DFT results

GaSb [#160], substitutional silicon impurity at the gallium site, 1-in-16 doping, with -1.5% equibiaxial strain parallel to (111); PBE; unit cell dimension a: 4.328 Å; length of lattice vector c: 10.88 Å; average nearest-neighbor distance at the 4-coordinate dopant site: 2.647 Å; relative change in volume per atom: 0.378 %
ScInO3 [#194], substitutional cadmium impurity at the indium site, 1 out of 6; PBEsol; unit cell dimension a: 3.431 Å; length of lattice vector c: 12.51 Å; average nearest-neighbor distance at the 6-coordinate dopant site: 2.303 Å; relative change in volume per atom: 0.658 %
Cd4SSe3 [Cm], As substituting for Se (site 2 of 3), 8.33% As; LDA; unit cell dimension a: 15.65 Å; b-axis lattice constant: 4.162 Å; length of lattice vector c: 7.322 Å; average nearest-neighbor distance at the 4-coordinate dopant site: 2.552 Å; relative change in volume per atom: -0.171 %
Cs2PdF6 [#225]; PBEsol; unit cell dimension a: 8.959 Å; theoretical density: 4.492 g/cm^3; mean nearest-neighbour (NN) spacing: 2.207 Å; average distance from Cs to its 12 nearest neighbors: 3.183 Å; vs expt.: a = 9 Å (cubic, X-ray powder diffraction)
MnFeNi [#156]; PBEsol; unit cell dimension a: 2.428 Å; length of lattice vector c: 5.979 Å; theoretical density: 9.216 g/cm^3; mean nearest-neighbour (NN) spacing: 2.368 Å; minimum interatomic distance: 2.338 Å
cubic BaF2; PBE; unit cell dimension a: 6.269 Å; theoretical density: 4.727 g/cm^3; mean nearest-neighbour (NN) spacing: 2.715 Å; minimum interatomic distance: 2.715 Å; vs expt.: a = 6.2 Å (cubic, 300 K), density 4.89 g/cm³ (printed as specific gravity)
LaPd2In [P63/mmc], Sn substituting for In, 1 in 8; PBEsol; unit cell dimension a: 4.625 Å; length of lattice vector c: 9.218 Å; average nearest-neighbor distance at the 6-coordinate dopant site: 2.761 Å; relative change in volume per atom: 0.053 %
SnSi3 [#51], substitutional gallium impurity at the tin site, Ga doping level: 25%; r²SCAN; unit cell dimension a: 3.856 Å; b-axis lattice constant: 8.088 Å; length of lattice vector c: 5.760 Å; average nearest-neighbor distance at the 4-coordinate dopant site: 2.544 Å; relative change in volume per atom: -2.947 %
Hf3SSe5 [#156], substitutional arsenic impurity at the selenium site (site 4 of 5), As doping level: 20%; PBE+D3(BJ); unit cell dimension a: 3.643 Å; length of lattice vector c: 18.02 Å; average nearest-neighbor distance at the 3-coordinate dopant site: 2.726 Å; relative change in volume per atom: -3.049 %
Sb6SSe4Te4 [Cm]; r2SCAN+D3(BJ); unit cell dimension a: 7.150 Å; b-axis lattice constant: 12.37 Å; length of lattice vector c: 10.25 Å
LiCu3In2 [#164], substitutional silver impurity at the copper site (site 1 of 4), Ag doping level: 5.56%; PBE; unit cell dimension a: 4.281 Å; length of lattice vector c: 14.49 Å; average nearest-neighbor distance at the 8-coordinate dopant site: 2.734 Å; relative change in volume per atom: 1.761 %
Sb4S3Te3 [#8]; PBEsol; unit cell dimension a: 18.03 Å; b-axis lattice constant: 4.145 Å; length of lattice vector c: 7.464 Å; theoretical density: 5.823 g/cm^3; mean nearest-neighbour (NN) spacing: 2.668 Å; conventional-cell β: 99.06 deg
TiMoS2Se2 [#156]; r2SCAN+D3(BJ); unit cell dimension a: 3.314 Å; length of lattice vector c: 12.48 Å
Y2CoAgSb2 [#160], substitutional gold impurity at the silver site, 1 out of 4; PBEsol; unit cell dimension a: 4.552 Å; length of lattice vector c: 22.32 Å; average nearest-neighbor distance at the 8-coordinate dopant site: 2.867 Å; relative change in volume per atom: 0.072 %
B2PN [#115], substitutional sulfur impurity at the phosphorus site, S doping level: 12.5%; PBE; unit cell dimension a: 2.920 Å; length of lattice vector c: 4.110 Å; average nearest-neighbor distance at the 4-coordinate dopant site: 1.917 Å; relative change in volume per atom: -0.167 %
Ca2SrMgSi2 [P21/c], La substituting for Ca (8-fold site), 1 in 8; PBE; unit cell dimension a: 9.983 Å; b-axis lattice constant: 8.871 Å; length of lattice vector c: 7.469 Å; average nearest-neighbor distance at the 8-coordinate dopant site: 3.332 Å; relative change in volume per atom: 0.590 %
MgCuP [#62], substitutional cadmium impurity at the copper site, 1 out of 8; r²SCAN; unit cell dimension a: 6.532 Å; b-axis lattice constant: 3.843 Å; length of lattice vector c: 7.300 Å; average nearest-neighbor distance at the 4-coordinate dopant site: 2.596 Å; relative change in volume per atom: 4.360 %
Na3In2CoO6 [#12], substitutional nitrogen impurity at the oxygen site (6-fold site), N doping level: 16.7%; PBEsol; unit cell dimension a: 5.454 Å; b-axis lattice constant: 9.463 Å; length of lattice vector c: 5.709 Å; mean distance between the dopant and the closest atom: 1.823 Å; relative change in volume per atom: 1.413 %
P2-type NaCoO2, substitutional lead impurity at the sodium site, Pb doping level: 12.5%; PBE; unit cell dimension a: 2.965 Å; length of lattice vector c: 10.62 Å; average nearest-neighbor distance at the 6-coordinate dopant site: 2.455 Å; relative change in volume per atom: 4.207 %
Ge2STe [#160], substitutional nitrogen impurity at the sulfur site, N doping level: 25%; rev-vdW-DF2; unit cell dimension a: 3.986 Å; length of lattice vector c: 20.44 Å; average nearest-neighbor distance at the 3-coordinate dopant site: 1.956 Å; relative change in volume per atom: -1.703 %
SnSi2CGe2 [#156], substitutional phosphorus impurity at the carbon site, 1 out of 4; r²SCAN; unit cell dimension a: 3.867 Å; length of lattice vector c: 9.389 Å; mean distance between the dopant and the closest atom: 2.259 Å; relative change in volume per atom: 4.119 %
CdSn5O6 [#25], substitutional nitrogen impurity at the oxygen site (site 2 of 4), N doping level: 16.7%; r2SCAN+D3(BJ); unit cell dimension a: 3.581 Å; b-axis lattice constant: 12.18 Å; length of lattice vector c: 4.745 Å; average nearest-neighbor distance at the 4-coordinate dopant site: 2.181 Å; relative change in volume per atom: 0.966 %
CuSnO2 [#99], substitutional lithium impurity at the copper site, 1 out of 8; PBE+D3(BJ); unit cell dimension a: 3.877 Å; length of lattice vector c: 3.919 Å; average nearest-neighbor distance at the 4-coordinate dopant site: 2.034 Å; relative change in volume per atom: -2.118 %
MgZnO2 [#156], substitutional cadmium impurity at the magnesium site (site 1 of 2), 1 out of 8; PBE; unit cell dimension a: 3.318 Å; length of lattice vector c: 10.53 Å; average nearest-neighbor distance at the 4-coordinate dopant site: 2.188 Å; relative change in volume per atom: 2.182 %
Ti4CN3 [R-3m], O substituting for N (site 2 of 2), 8.33% O; PBE; unit cell dimension a: 3.023 Å; length of lattice vector c: 29.61 Å; average nearest-neighbor distance at the 6-coordinate dopant site: 2.206 Å; relative change in volume per atom: 0.283 %
Ba5Sn3 [Fmmm], In substituting for Sn (8-fold site), 1 in 12; PBEsol; unit cell dimension a: 12.52 Å; b-axis lattice constant: 12.54 Å; length of lattice vector c: 17.05 Å; average nearest-neighbor distance at the 8-coordinate dopant site: 3.755 Å; relative change in volume per atom: 0.592 %
InGa2AlO6 [R3], Sn substituting for In, 1 in 4; PBEsol; unit cell dimension a: 5.086 Å; length of lattice vector c: 13.62 Å; average nearest-neighbor distance at the 6-coordinate dopant site: 2.169 Å; relative change in volume per atom: 0.913 %
SnSiGe2 [#156], substitutional antimony impurity at the tin site, 1 out of 9; LDA; unit cell dimension a: 4.086 Å; length of lattice vector c: 6.745 Å; average nearest-neighbor distance at the 4-coordinate dopant site: 2.601 Å; relative change in volume per atom: 0.271 %
HfZr2TiSi4 [#6], substitutional niobium impurity at the titanium site, 1 out of 4; r²SCAN; unit cell dimension a: 5.227 Å; b-axis lattice constant: 3.747 Å; length of lattice vector c: 6.866 Å; average nearest-neighbor distance at the 7-coordinate dopant site: 2.720 Å; relative change in volume per atom: 0.050 %
CdSnTe3 [#160]; PBE; unit cell dimension a: 4.381 Å; length of lattice vector c: 27.63 Å; theoretical density: 6.660 g/cm^3; mean nearest-neighbour (NN) spacing: 2.997 Å; minimum interatomic distance: 2.907 Å
InAl2As3 [#156]; PBEsol; unit cell dimension a: 4.111 Å; length of lattice vector c: 10.08 Å; theoretical density: 4.428 g/cm^3; mean nearest-neighbour (NN) spacing: 2.482 Å; minimum interatomic distance: 2.445 Å
AlGaAs2 [#8], substitutional germanium impurity at the gallium site (site 1 of 3), Ge doping level: 16.7%; PBEsol; unit cell dimension a: 14.90 Å; b-axis lattice constant: 4.048 Å; length of lattice vector c: 9.560 Å; average nearest-neighbor distance at the 4-coordinate dopant site: 2.510 Å; relative change in volume per atom: 0.622 %